First-principles data

bare TiN(100) versus hydroxylated monoclinic ZrO2(-111), with 4.5 bridging OH per nm², initial uptake of tetrakis(dimethylamido)zirconium after the inhibitor (dimethylamino)trimethylsilane (100 Pa; a layer with a one-molecule gap in each cell wherever it stays), precursor partial pressure 10 Pa | transition-state theory on optB88-vdW//r2SCAN+rVV10 (no better than guessing on published processes) (remark: r2SCAN+rVV10 missed its lab check on sticking probabilities; first steps on ideal surfaces, not a film's selectivity; this approach missed its lab check on selectivity) | log10 of the uptake rate on TiN(100) over that on ZrO<sub>2</sub> at 150 °C: 2.9